Formula, Case, Theory, Remark, Result
SiO2(101) surface (α-cristobalite) bearing 4.9 OH/nm² as single silanols, "reaction O-Si(OEt)3* + H2O + H2O → O-Si(OH)(OEt)2* + EtOH + H2O (co-reactant's ligand exchange; following O-H* + Si(OEt)4 → O-Si(OEt)3* + EtOH; the grafted Si is bonded to one O of the surface), cell cross-section 1.63 nm² parallel to the surface", transition-state theory on RPBE//r²SCAN+rVV10, r2SCAN+rVV10 missed its lab check on barriers; a lower path may exist, "log10 of the rate constant of crossing the barrier in s⁻¹ (from the adsorbed state, 100 °C) -11.8; log10 of the rate constant of crossing the barrier in s⁻¹ (from the adsorbed state, 200 °C) -6.9; log10 of the rate constant of crossing the barrier in s⁻¹ (from the adsorbed state, 300 °C) -3.8; log10 of the rate constant of crossing the barrier in s⁻¹ (from the adsorbed state, 400 °C) -1.5"
β-Si3N4(10-10) with NH2 and NH coverages of 4.5 and 4.5 nm⁻², "etch step (*N)Si(OH)3 + H2O(g) + H2O(g) → *NH + H2O(g) + Si(OH)4(g) (H2O breaking the last Si-N back bond, with a second H2O as the proton's relay; once the site has reacted with 2 H2O; the site also has a dative bond to *NH2), computational cell spanning 1.32 nm² in the surface plane", transition-state theory on HSE06-D3(BJ)//r²SCAN+rVV10 with a CCSD(T) cluster correction, r2SCAN+rVV10 missed its lab check on barriers; a barrierless path may exist; a higher saddle may lie on the way; a lower path may exist, "log10 of the rate constant of crossing the barrier in s⁻¹ (from the adsorbed state, 25 °C) -9.5; log10 of the rate constant of crossing the barrier in s⁻¹ (from the adsorbed state, 250 °C) -0.1; log10 of the rate constant of crossing the barrier in s⁻¹ (from the adsorbed state, 600 °C) 4.8"